Calculated properties

CH3CH(CH3)OH* → CH3CH(CH3)O* + H* on Rh(111) at an hfac precoverage of 1.3 nm⁻², 1.57 nm² cell, hfac: hexafluoroacetylacetonate
functional: r2SCAN+rVV10//rev-vdW-DF2
remark: the same calculation in rev-vdW-DF2 missed its lab check on clean surfaces' barriers; the barrier may be too high, as the path starts above the reactants' lowest state; the slab's lower magnetic state isn't used
forward barrier Ea,fwd, referenced to the adsorbed reactant: 1.22 eV